Compound	Case	Functional	Remark	Equilibrium charge state for E_F = E_VBM of a-Al₂O₃ [e]	Equilibrium defect charge in the n-type limit, E_F = E_C of amorphous Al₂O₃ [e]
interstitial O near the a-Al₂O₃/a-SiO₂ interface	interface 1, depth 2.0 Å into a-Al₂O₃, CN(Al) = 1 and CN(O) = 1 for charge +1, CN(Al) = 3 for charge -2	TASK	one site in one model; shallow levels aren't counted; includes a wider rearrangement of the stack; its depth differs with its charge	0.00	-2